| Formula | System | Method | Remark | Initial-state contribution to the Ga 1s binding energy shift from the average over Ga atoms in the defect-free film [eV] | Change in the atom's initial-state Ga 1s binding energy on introducing the defect [eV] |
|---|---|---|---|---|---|
| low-density amorphous InGaZnO4 (5.24 g/cm³) | Ga atom (bonded to 4 O; 3.94 Å from the defect) at interstitial H (charge -1; as a hydroxyl; nearest metals Zn at 2.4 Å, Zn at 2.4 Å, Ga at 2.7 Å, In at 3.0 Å and Zn at 3.4 Å) | DFT (r2SCAN) | not checked against measurements; a learned potential made the glass; metals trap two of the electrons, and in HSE06 such forms are almost never as stable as charge +1; includes a lasting rearrangement of the glass; without the cell's charged background, about 0.2 eV higher per unit of positive charge; with the core hole its sign may differ | -0.28 | 0.02 |